Simulation summary

At the Boltzmann equation in PET-MAD, on a structure that the potential relaxed and DFT didn't level, TlBaLaSc2Se2S4 (space group Cc) (temperature: 300) shows a share of the lattice thermal conductivity that is tunnelling between modes at 300 K by the Boltzmann equation in a learned potential of 35.50 %, a share of the heat-carrying phonons' scattering that is by four-phonon collisions at 300 K by the Boltzmann equation in a learned potential of 9.5 %, a free path beyond which half of the heat is carried at 300 K by the Boltzmann equation in a learned potential of 11.2 nm, a lattice thermal conductivity along a at 300 K by the Boltzmann equation in a learned potential of 0.74 W/(m K), a lattice thermal conductivity along b at 300 K by the Boltzmann equation in a learned potential of 0.42 W/(m K) and a lattice thermal conductivity along c at 300 K by the Boltzmann equation in a learned potential of 0.72 W/(m K).